DFT results

Compound  Space group  Case  Method  Remark  Formation energy [eV]
BrCoTe  No. 12  neutral native Co interstitial (Coᵢ), 36-atom supercell, elemental reference states  rVV10  doubtful  1.5
In7P4As3  Cm  neutral As-on-In antisite (site 4 of 7), 42-atom cell, from the pure elements  r2SCAN+D4  doubtful: it includes the strain energy of another functional's geometry  2.1
Cr₃Mn₂V₃  No. 47  neutral vanadium-site vacancy (v(V)) (site 2 of 3), 32-atom supercell, elemental reference states  rev-vdW-DF2  doubtful: it includes the strain energy of another functional's geometry  3.9
AgCd₂Ce  No. 225  neutral antisite Ag on the Cd sublattice (AgCd), 32-atom supercell, elemental reference states  TM  doubtful: it includes the strain energy of another functional's geometry  0.3
InAlSb2  P-4m2  neutral In vacancy, 32-atom cell, from the pure elements  HSE06  doubtful: it includes the strain energy of another functional's geometry  3.2
As₅GaIn₇Sb₃  No. 160  neutral As-site vacancy (VAs) (site 3 of 5), 48-atom supercell, elemental reference states  r2SCAN+rVV10  doubtful: it includes the strain energy of another functional's geometry  2.9
CdZn6O7  Imm2  neutral O vacancy (site 3 of 4), 28-atom cell, from the pure elements  HSE06  -  3.4
Ni₄Sb₂Y  No. 136  neutral antisite Sb on the Y sublattice (SbY), 28-atom supercell, elemental reference states  PBEsol  -  4.0
wurtzite AlAs  No. 186  neutral native Al interstitial (Alᵢ), in the arsenic-rich limit, using a cell of 48 atoms  r2SCAN  -  5.0
In₃Sn  No. 123  neutral B interstitial (Bᵢ), in the indium-rich limit, using a cell of 32 atoms  r2SCAN  doubtful  2.1
AuSb₂Sn  No. 122  neutral Sb-site vacancy (VSb), 32-atom supercell, elemental reference states  SevenNet-l3i5 (machine-learned potential)  -  1.2
SrCaAl4O8  Imm2  neutral O vacancy (site 2 of 3), 42-atom cell, from the pure elements  MS1  doubtful: it includes the strain energy of another functional's geometry  6.0